First-principles data

* N6Ta5 (P63/mcm), Al on the N site (AlN): DFT (r2SCAN) net Bader charge of aluminum 2.19 e, μ(Al) 0.0 Bohr magnetons, Ω_rel 1.7 Å^3, minimum Al-N distance 2.06 Å
* alpha-Al2O3 (R-3c), As on Al's site, charge +2, atom: Al with 6 O at 1.81 to 2.06 Å, 2.7 Å from the defect: DFT (r2SCAN) ground-state partial charge on aluminum from Bader analysis 2.50 e, defect-induced change in the Bader charge on aluminum -0.01 e
* interstitial Al in amorphous Zr61Ni39, relaxed from the largest voids, mean over sites: DFT (r2SCAN) (remark: a learned potential made the glass) Bader charge of Al at the saddle point of the lowest-barrier hop -0.23 e, V_Bader(Al) at the lowest-barrier saddle point 17.8 Å^3, on-site magnetic moment of aluminum at the saddle point of the lowest-activation-energy hop 0.0 Bohr magnetons, shortest interatomic distance to Al at the saddle point of the minimum-barrier jump 2.40 Å
* interstitial Al in amorphous WN, relaxed from the largest voids, mean over sites: DFT (r2SCAN) (remark: a learned potential made the glass) Bader charge of Al at the saddle point of the lowest-barrier hop 2.37 e, V_Bader(Al) at the lowest-barrier saddle point 4.5 Å^3, on-site magnetic moment of aluminum at the saddle point of the lowest-activation-energy hop 0.0 Bohr magnetons, shortest interatomic distance to Al at the saddle point of the minimum-barrier jump 1.84 Å
* half-monolayer (2×1) phase of O in triply coordinated sites on Mo(110), Al atom (in C4H10AlO; bonded to O and C, and to 2 O of the surface) of reacted AlMe2(OiPr) (split into C4H10AlO (on Mo and O) and CH3 (on Mo)), coverage 0.89 per nm²: r2SCAN on r2SCAN+rVV10 geometries (remark: other products may be lower) Bader effective charge of aluminum in the ground state 2.40 e, Bader charge on Al in the core-hole state, including the charge of the hole 2.70 e, Bader electrons gained by the adsorbate upon core-hole creation (overestimates the charge transfer) 0.47
* silanol-terminated SiO2 (α-cristobalite, (101) face) with 4.9 single ≡Si–OH sites per nm², Al atom (in C9H23Al2O2; bonded to 2 O and C, and to O of the surface) of the adsorbed product of the step O-SiMe3* + [AlMe2(OiPr)]2 → O-Al2Me3(OiPr)2* + SiMe4 (earlier: SiMe3(NMe2) binds at O-H and loses NMe2 as HNMe2), coverage 0.61 per nm²: r2SCAN on r2SCAN+rVV10 geometries (remark: the product may have lower forms) Bader effective charge of aluminum in the ground state 2.42 e, Bader charge on Al in the core-hole state, including the charge of the hole 2.77 e, Bader electrons gained by the adsorbate upon core-hole creation (overestimates the charge transfer) 0.15
* bare AlN(10-10), surface Al atom (bonded to 3 N, and to O of the adsorbate; 0.1 Å above the adsorbate-free surface's top heavy atom) beside reacted MoO2Cl2 (split into ClMoO2 (on Al and N) and Cl (on Al)), coverage 1.08 per nm²: r2SCAN on r2SCAN+rVV10 geometries (remark: other products may be lower) Bader effective charge of aluminum in the ground state 2.43 e, Bader charge on Al in the core-hole state, including the charge of the hole 2.76 e
* pristine NiAl(110), surface Al atom (bonded to 6 Ni and 3 Al, and to S of the adsorbate; 0.1 Å above the adsorbate-free surface's top heavy atom) beside intact adsorbed COS, coverage 1.08 per nm²: r2SCAN on r2SCAN+rVV10 geometries (remark: at best metastable, as a reacted form is lower) Bader effective charge of aluminum in the ground state 1.78 e, Bader charge on Al in the core-hole state, including the charge of the hole 0.36 e
* rhodium aluminide (RhAl) (Pm-3m), Al substituting for Rh at the (110) antiphase boundary, with a shift of 1/2[1-11], after sliding sideways from the ideal structure: DFT (r2SCAN) Bader charge of Al at the site nearest the fault plane 1.04 e, shortest interatomic distance from Al at the site adjacent to the fault plane (closest site) 2.635 Å, Bader charge on Al in the bulk-like region far from the fault 0.87 e, dNN(Al) far from the fault 2.647 Å, relaxation volume Ω_rel in the bulk-like region distant from the fault 3.8 Å^3
* Al on Ta's site in amorphous Ru50Ta50, mean over sites: DFT (r2SCAN) (remark: a learned potential made the glass) QB(Al) 1.38 e, V_Bader(Al) 8.8 Å^3, magnetic moment per Al atom 0.0 Bohr magnetons, nearest-neighbour distance from Al 2.63 Å
* tantalum nitride (TaN) (P-6m2), Al_i migration: DFT (r2SCAN) Bader charge of Al in the lowest-energy configuration 1.54 e, magnetic moment of the aluminum atom in the minimum-energy configuration 0.0 Bohr magnetons, defect-induced volume change upon relaxation, lowest-energy state 15.0 Å^3, shortest Al–N interatomic distance in the most stable configuration 1.80 Å
* a-InGaZnO4 (6.9 OH/nm²), Al atom (in C3H8AlO2; bonded to 2 O, and to 2 O of the surface) of the adsorbed product of the step O-AlMe(OiPr)* + H2O → O-Al(OH)(OiPr)* + CH4 (earlier: AlMe2(OiPr) monomer binds at O-H and loses Me as CH4), coverage 0.86 per nm²: r2SCAN on r2SCAN+rVV10 geometries (remark: one small patch, and a learned potential made the glass; the surface is metastable, as it has a lower form; the product may have lower forms) Bader effective charge of aluminum in the ground state 2.47 e, Bader charge on Al in the core-hole state, including the charge of the hole 2.93 e, Bader electrons gained by the adsorbate upon core-hole creation (overestimates the charge transfer) 0.33
* pristine RuAl(110), surface Al atom (bonded to 6 Ru and 3 Al, and to Cl of the adsorbate; level with the adsorbate-free surface's top heavy atom; one of 3 alike) beside reacted SiMeCl3 (split into CH3Si (on Al and Ru) and 3 × Cl (on Al and Ru)), coverage 1.00 per nm²: r2SCAN on r2SCAN+rVV10 geometries (remark: other products may be lower) Bader effective charge of aluminum in the ground state 1.88 e, Bader charge on Al in the core-hole state, including the charge of the hole 0.56 e, range of initial-state Al 2p3/2 core-level shifts among like atoms (max − min) 0.29 eV
* isolated Al atom on suspended defect-free single-layer 2H-WSe2, strained 4% biaxially in tension, where it lands: r2SCAN+rVV10 QB(Al) 0.88 e, shortest Al-Se distance 2.71 Å, shortest Al-W distance 3.35 Å
* Si3N4(0001) (β phase, NH2: 6.0 nm⁻², NH: 6.0 nm⁻²), Al atom (in C3H9AlNO; bonded to O and N, and to 3 N of the surface) of the adsorbed product of the step N-AlMe(OiPr)* + NH3 → N-Al(NH2)(OiPr)* + CH4 (earlier: AlMe2(OiPr) monomer binds at N-H and loses Me as CH4), coverage 0.67 per nm²: r2SCAN on r2SCAN+rVV10 geometries (remark: the product may have lower forms) Bader effective charge of aluminum in the ground state 2.45 e, Bader charge on Al in the core-hole state, including the charge of the hole 2.77 e, Bader electrons gained by the adsorbate upon core-hole creation (overestimates the charge transfer) 0.44
* Cu (Fm-3m), cleavage through a sheet of Al on Cu sites in the (111) plane, 4.52 Al per nm² or 1 per 4 primitive cells of the plane, neutral cell, cut between atomic planes 2.06 Å apart, with Al on the relaxed surface after cleaving: DFT (r2SCAN) net Bader charge of aluminum 1.33 e, minimum Al-Cu distance 2.53 Å, height of aluminum relative to the outermost substrate atom 0.12 Å
* GaP (F-43m), Al on Ga's site at the coherent twin boundary on (111), a rotation twin, charge 0: r2SCAN (VASP) Bader charge of Al at the site nearest the fault plane 2.1 e, distance from Al on the site closest to the fault plane to its nearest P neighbor 2.365 Å, off-site shift Δr(Al) at the site closest to the fault 0.01 Å, Bader charge on Al in the bulk-like region far from the fault 2.1 e, minimum Al–P distance far from the fault plane 2.363 Å, off-center displacement of Al far from the fault 0.00 Å
* titanium silicon carbide (Ti3SiC2) (P63/mmc), Al_i migration: DFT (r2SCAN) Bader charge of Al in the lowest-energy configuration 0.12 e, magnetic moment of the aluminum atom in the minimum-energy configuration 0.0 Bohr magnetons, defect-induced volume change upon relaxation, lowest-energy state 12.4 Å^3, shortest Al–Si interatomic distance in the most stable configuration 2.49 Å, shortest Al–Ti interatomic distance in the most stable configuration 2.60 Å
* zirconium nitride (ZrN) (Fm-3m), vacancy-mediated migration of Al, on N's site, paired with a vacancy of N: DFT (r2SCAN) Bader charge on Al at the saddle point -0.31 e, local magnetic moment on Al in the transition state 0.0 Bohr magnetons, V_rel (saddle point) 20.3 Å^3, shortest Al-N interatomic distance at the saddle point 1.87 Å
* indium nitride (InN) (P63mc), Al substituting for In at the I2 intrinsic stacking fault on (0001), charge 0: DFT (r2SCAN) Bader charge of Al at the site nearest the fault plane 2.48 e, shortest interatomic distance from Al at the site adjacent to the fault plane (closest site) 1.939 Å, Bader charge on Al in the bulk-like region far from the fault 2.48 e, dNN(Al) far from the fault 1.934 Å, relaxation volume Ω_rel in the bulk-like region distant from the fault -12.3 Å^3
* Si(100)-(2×1) slab with one OH at the same end of every dimer in a row and one H at the opposite end, Al atom (bonded to 3 Cl, and to O of the surface) of intact adsorbed AlCl3, coverage 0.85 per nm²: r2SCAN on r2SCAN+rVV10 geometries Bader effective charge of aluminum in the ground state 2.41 e, Bader charge on Al in the core-hole state, including the charge of the hole 2.65 e, Bader electrons gained by the adsorbate upon core-hole creation (overestimates the charge transfer) 0.17